DFT results

Task: estimate the r²SCAN+rVV10 result for one Ne atom in glassy La$_2$Si$_2$O$_7$ (at one cell's bottleneck, in a ring of 4 La and 4 O atoms, centred 1.61 Å from the nearest atom of the undisturbed glass, closest contact Ne to O 2.23 Å, at the transition state) (remark: a learned potential made the glass; bonds of the glass change).
Answer: net atomic charge on Ne (Bader) -0.04 e, displacement of the most displaced atom of the amorphous host 0.82 Å and E$_{strain}$ (glass) 0.71 eV